compound; symmetry; case; functional; remark; result; expt.
HfZr3O8; Amm2, No. 38; -; revPBE; -; "computed widest gap in the density of states around EF 4.113 eV; computed energy gap between occupied and unoccupied states 4.113 eV"; -
HfZrO4; P21/m, No. 11; (0 1 0) facet, 7.1 Å thick layer; DFT-PBEsol; -; computed VBM–CBM gap 3.52 eV; -
WGeSi; I4mm, No. 107; -; PET-OMat-S (machine-learned potential); -; elastic constant C44 142.4 GPa; -
ZrTaSi4; F222, No. 22; -; DFT-PBEsol; -; DOS near EF (about ±0.2 eV) 0.219 states/eV per atom; -
anatase-type ZrO2; I41/amd, No. 141; -; DFT-PBE; -; "lattice parameter a 4.021 Å; c 10.72 Å; mass per unit volume 4.720 g/cm3; nearest-neighbor distance averaged over all atoms 2.077 Å; shortest interatomic contact 2.077 Å"; ZrO2 (phase not stated): density 6.1 g/cm³ (ceramic, approximate value)
CdO; F-43m; (110) surface, 9.1 Å film; PET-OMat-S (machine-learned potential); -; surface energy 0.72 J m-2; CdO (Fm-3m): mean surface energy 0.5 J/m² (rough surface enthalpy from heat of dissolution of powder, heat of solution calorimetry)
Pd2GeSi; Pmn21, No. 31; Sb substitutional on Ge (SbGe), -3% biaxial strain in the (010) plane (indexed on the ordered cell), 12.5% Sb doping; DFT-PBEsol; -; "lattice parameter a 3.330 Å; lattice parameter b 6.042 Å; c 5.986 Å; average distance from the impurity site to the 8 nearest atoms 2.760 Å; relative change in volume per atom 1.592 %"; -
Hf3TiN2; Amm2, No. 38; (0 1 0) facet, 3.7 Å thick layer; revPBE; doubtful: it includes the strain energy of another functional's geometry; surface energy 2.33 J m-2; -
BiSbSe2Te; R3m, No. 160; 2D slab, N = 2 layers; SCAN; -; IP 5.49 eV; -
LiCH3S3; Pna21, No. 33; neutral vacant H site (VH) (site 3 of 3), periodic cell with 64 atoms; PBE+D3(BJ); -; "average displacement of first-nearest-neighbor atoms away from the defect site 1.068 Å; largest atomic shift in the host crystal 1.100 Å"; -
Sr2SeS; P4/mmm, No. 123; -; SevenNet-l3i5+D3(BJ) (machine-learned potential); -; atomic volume 28.5 Å³/atom; -
AlBN2; -; sheet; DFT-PBE; -; mean 2D Young's modulus 148.8 N/m; -
Nb2As3P; Cm, No. 8; -; PET-OMAD-S (machine-learned potential); -; "Hill-averaged shear modulus GH 72.80 GPa; Hill Young's modulus EH 183.8 GPa; Poisson's ratio (Hill) 0.262; polycrystalline longitudinal elastic wave velocity vl 5.652 km s⁻¹; transverse sound velocity vt of the polycrystalline aggregate 3.209 km s⁻¹; Debye characteristic temperature from elastic data 410.8 K"; -
ZnFe2HfO6; R3, No. 146; N substitutional on O (NO) (site 2 of 2), 1 in every 24 substituted; RPBE; -; "net spin magnetic moment per cell 1 μB; largest local spin magnetic moment μ_spin 3.866 μB"; -
tetradymite-type Sb2SeTe2; -; 2D slab, 1-layer; MACE-MPA-0+D3(BJ) (machine-learned potential); -; enthalpy of formation -0.13 eV atom⁻¹; -
TaNbC2; P4/mmm, No. 123; -; PET-OMAD-S (machine-learned potential); -; enthalpy of formation -0.66 eV atom⁻¹; -
2H-SnS2; P-3m1, No. 164; 2D slab, N = 4 layers; PBE+D3(BJ); -; IP 6.63 eV; SnS2 (P-3m1): ionisation energy 6.44 eV (single crystal, 300 K, slight surface contamination, possible band bending, XPS)
half-Heusler ScPdSb; -; (1 1 0) facet, 4.4 Å thick layer; DFT-HSE06; -; computed direct gap Eg,dir 0.874 eV; -
YLuSc2O6; R3, No. 146; -; DFT-PBEsol; -; "ε∞ (isotropic average) 4.440; isotropically averaged refractive index n(λ → ∞) 2.107; optical anisotropy Δn (ne − no) -0.116"; -
TiMo; Cmmm, No. 65; (0 1 0) facet, 16.4 Å thick layer; DFT-PBE; -; surface energy 2.17 J m-2; -
W; -; neutral single vacancy (VW), 32-atom cell, μi = μi(pure element); PET-OMAD-S (machine-learned potential); -; ΔEf 3.48 eV; W (Im-3m): vacancy formation energy 4 eV (positron annihilation)
In2GaSb3; P3m1; Sn substituting for In (site 1 of 2), 1 in 8; DFT-PBE; -; DOS near EF (about ±0.4 eV) 0.136 states/eV per atom; -
Sc3AlN; Pm-3m, No. 221; Sb substitutional on Al (SbAl), 1 in every 7 substituted; DFT-PBEsol; -; DOS near EF (about ±0.4 eV) 0.474 states/eV per atom; -
MgCu2; Fd-3m; neutral Cu-on-Mg antisite, 24-atom cell, Mg-rich; DFT-PBEsol; doubtful: it includes the strain energy of another functional's geometry; ΔEf 1.28 eV; -